DFT results

Task: estimate the DFT-PBEsol result for Ba2IrZnO6 (#225) (6 GPa) (remark: not the ground state).
Answer: magnetic moment 0.3 μB per atom

Q: What does r2SCAN+D3(BJ)-ATM give for CaMgZn2Bi2N6 (#1)?
A: The atomic volume is 15 Å³ per atom.

Task: estimate the DFT-HSE06 result for Mg2Ga2O5 (#160).
Answer: formation energy per atom -2.2 eV/atom

Q: What does DFT-PBEsol give for Ag4Ti2SeSTe4 (#8)?
A: The formation energy per atom is -0.3 eV/atom.

Q: What does DFT-PBEsol give for Hf4CN2 (#139)?
A: The lowest ω_opt(Γ) (< 0 if imaginary) is 128.8 1/cm, the ab-plane electron-phonon resistivity at 300 K is 33.09 μΩ-cm, the phonon-limited electrical resistivity ρ_c at 300 K is 29.58 μΩ-cm, the electron-phonon coupling strength λ is 0.623 and the electronic mean free path at T = 300 K is 3.932 nm.

Q: What does LAK give for L12 Pt3Pb (Pm-3m)?
A: The electronic DOS in a window of about ±0.2 eV centered on the Fermi energy is 0.288 states/eV per atom and the Fermi-surface average of v_F is 2.820 10⁵ m/s.

Q: What does DFT-r2SCAN give for In3Ga2P2Bi3 (C2)?
A: The ⟨d⟩ from the Bi site to its 4 NNs is 2.821 Å.

Task: estimate the DFT-PBEsol result for AuGaS2 (#166).
Answer: hole effective mass (harmonic mean over directions) 0.532 m_e, Voigt–Reuss–Hill shear modulus 23.33 GPa, VRH-averaged elastic modulus E 63.82 GPa, c11 99.88 GPa and c12 39.79 GPa